bare NiSi(010), in the setting Pnma, whose b is the shortest axis, surface Si atom (bonded to 4 Ni and Si, and to Sn of the adsorbate; 0.1 Å above the adsorbate-free surface's top heavy atom) beside intact adsorbed Sn(NMe2)4, coverage 0.44 per nm² by RPBE ΔSCF on r²SCAN+rVV10 geometries (remark: its lab check passed, but had no case like this; the thin slab distorts; the surface is metastable, as it has a lower form; at best metastable, as a reacted form is lower) -> core-level Si 2p3/2 binding energy (from the Fermi level, calibrated to one measured line) 99.12 eV, core-level Si 2p3/2 binding-energy shift (relative to the substrate's own line) -0.56 eV
bare (100)-oriented silicon surface with asymmetric dimers in a primitive (2×2) pattern, surface Si atom (bonded to 3 Si, and to N of the adsorbate; 0.5 Å below the adsorbate-free surface's top heavy atom) beside intact adsorbed EtNH2, adsorption density 0.85 nm⁻² by PBEsol ΔSCF on r²SCAN+rVV10 geometries -> core-level Si 2p3/2 binding energy (from the vacuum level of the adsorbate-free surface, calibrated to one measured line) 105.01 eV, core-level Si 2p3/2 binding-energy shift (relative to the substrate's own line) 0.67 eV
(0001) surface of β-Si3N4 with NH2 and NH coverages of 6.0 and 6.0 nm⁻², Si atom (in a molecule with no bond to the surface; bonded to 3 O and C) of intact adsorbed SiPh(OMe)3, adsorption density 0.67 nm⁻² by r²SCAN ΔSCF on r²SCAN+rVV10 geometries (remark: its lab check passed, but had no case like this) -> core-level Si 2p3/2 binding energy (from the vacuum level of the adsorbate-free surface, calibrated to one measured line) 106.59 eV, core-level Si 2p3/2 binding-energy shift (relative to the substrate's own line) 1.92 eV, initial-state part of the Si 2p3/2 shift (relative to the substrate's own line) 1.13 eV, final-state (screening) part of the Si 2p3/2 shift (relative to the substrate's own line) 0.79 eV
adsorbate-free (111) surface of CoSi2 with Si/Co/Si as its top three atomic layers, surface Si atom (bonded to 4 Co and 2 Si, and to P of the adsorbate; 1.5 Å below the adsorbate-free surface's top heavy atom) beside reacted PCl3 (split into P (on Co and Si), 2 × Cl (on Si) and Cl (on Co and Si)), adsorption density 0.91 nm⁻² by RPBE ΔSCF on r²SCAN+rVV10 geometries (remark: its lab check passed, but had no case like this; other products may be lower) -> core-level Si 2p3/2 binding energy (from the Fermi level, calibrated to one measured line) 99.65 eV, core-level Si 2p3/2 binding-energy shift (relative to the substrate's own line) 0.15 eV
Si0.5Ge0.5(100)-(2×1) with the dangling bond of every dimer atom saturated by one Cl, surface Si atom (bonded to 2 Si and Ge, and to O of the adsorbate; 3.5 Å below the adsorbate-free surface's top heavy atom) beside reacted H2O2 (split into 2 × OH (on Si)), adsorption density 0.82 nm⁻² by r²SCAN ΔSCF on r²SCAN+rVV10 geometries (remark: one random arrangement of the alloy; other products may be lower) -> core-level Si 2p3/2 binding energy (from the vacuum level of the adsorbate-free surface, calibrated to one measured line) 106.14 eV, core-level Si 2p3/2 binding-energy shift (relative to the substrate's own line) 0.83 eV, initial-state part of the Si 2p3/2 shift (relative to the substrate's own line) 0.50 eV, final-state (screening) part of the Si 2p3/2 shift (relative to the substrate's own line) 0.33 eV
dried amorphous SiO2, with strained, exposed Si and 1.4 free OH per nm², surface Si atom (bonded to 4 O, and to N of the adsorbate; 1.4 Å below the adsorbate-free surface's top heavy atom) beside intact adsorbed Sn(NMe2)4, coverage 0.69 per nm² by r²SCAN ΔSCF on r²SCAN+rVV10 geometries (remark: its lab check passed, but had no case like this; one small patch, and a learned potential made the glass; the surface is metastable, as it has a lower form) -> core-level Si 2p3/2 binding energy (from the vacuum level of the adsorbate-free surface, calibrated to one measured line) 109.03 eV, core-level Si 2p3/2 binding-energy shift (relative to the substrate's own line) 0.22 eV, initial-state part of the Si 2p3/2 shift (relative to the substrate's own line) 0.70 eV, final-state (screening) part of the Si 2p3/2 shift (relative to the substrate's own line) -0.48 eV
bare C54-TiSi2(001), Si atom (in SiH2; bonded to 2 H, and to 2 Si and 2 Ti of the surface) of reacted SiH3Cl (split into SiH3 (on Si and Ti) and Cl (on Ti)), coverage 0.64 per nm² by RPBE ΔSCF on r²SCAN+rVV10 geometries (remark: its lab check passed, but had no case like this; the thin slab distorts; the surface is metastable, as it has a lower form; other products may be lower) -> core-level Si 2p3/2 binding energy (from the Fermi level, calibrated to one measured line) 100.01 eV, core-level Si 2p3/2 binding-energy shift (relative to the substrate's own line) 0.93 eV
bare monoclinic-phase HfO2 (-111) substrate, Si atom (bonded to 3 H and Si, and to O of the surface) of intact adsorbed Si2H6, adsorption density 0.76 nm⁻² by PBEsol ΔSCF on r²SCAN+rVV10 geometries (remark: its lab check passed, but had no case like this; at best metastable, as a reacted form is lower) -> core-level Si 2p3/2 binding energy (from the vacuum level of the adsorbate-free surface, calibrated to one measured line) 105.77 eV